According to harmonic transition-state theory on optB88-vdW//rev-vdW-DF2, the reaction MoO* → Mo* + O* on Si-terminated Mo3Si(110) (remark: the same calculation in rev-vdW-DF2 missed its lab check on barriers; the saddle has no imaginary mode on a rigid slab) has a log10 of the forward rate constant in s⁻¹ at 200 °C of 3.2, a log10 of the forward rate constant in s⁻¹ at 300 °C of 4.9, a log10 of the forward rate constant in s⁻¹ at 400 °C of 6.1 and a base-10 logarithm of the per-site reverse rate constant in s⁻¹ at 300 °C and unit coverages of 10.2.

According to r2SCAN+rVV10//rev-vdW-DF2, cyclo[C(CH2CH3)(O)CHCHCHCH] adsorbed on Rh(111) (remark: the same calculation in rev-vdW-DF2 missed its lab check; the slab's lower magnetic state isn't used) has a formation energy relative to CH4(g), H2O(g) and H2(g) of 6.44 eV.

At the r2SCAN + SOC + Boltzmann transport with a constant mean free path level, Bi2Pd5 [C2/m, #12] (r2SCAN structure, axes b < c < a) (remark: the same calculation in r2SCAN missed its lab check) shows an effective carrier density derived from the magnitude of the averaged Hall coefficient at 295 K of 4.44 ×10²² cm⁻³ and a carrier Hall mobility normalised to a mean free path of 1 nm at 295 K of 0.676 cm² V⁻¹ s⁻¹.

At the PBEsol + Landauer transport level, the Σ13 (320)[001] symmetric tilt grain boundary in fluorite CoSi2 (remark: the same calculation in r2SCAN missed its lab check on pure metals' clean boundaries; a lower structure may exist; may depend on the cell's size; its magnetic state is unsure) shows a specific resistance for spin-up electrons of 4.14 fΩ m² and an AR_↓ of 4.14 fΩ m².